Calculated properties

r2SCAN+rVV10 run on NiAl(110) (clean surface), reaction Hf(MeCp)2Me(OMe) → C14H19HfO* + H* (by C-H scission; Hf(MeCp)2Me(OMe) = methoxo(methyl)bis(methylcyclopentadienyl)hafnium), 0.92 nm² surface unit cell finished: transition-state Bader charge of the reacting Ni atom = -1.20 e, transition-state Bader charge of the reacting Al atom = 1.84 e, transition-state Bader charge of the reacting C atom = 0.28 e, transition-state Bader charge of the reacting H atom = -0.18 e